With r2SCAN meta-GGA, we obtain for Ti12W16C19 (R3m) a ΔH_f of -0.55 eV per atom.